Calculated properties

Calculations on gaseous MnCl(CO)3 (name: tricarbonylchloromanganese) with ωB97X-D3(BJ) yield a Mn–Cl distance of 2.125 Å, a distance between the central Mn atom and a coordinating C atom of 1.811 Å, a C–Mn–C angle of 90 degrees, a smallest ∠(C–Mn–Cl) of 124 degrees and a θ<sub>max</sub>(C–Mn–Cl) of 125 degrees.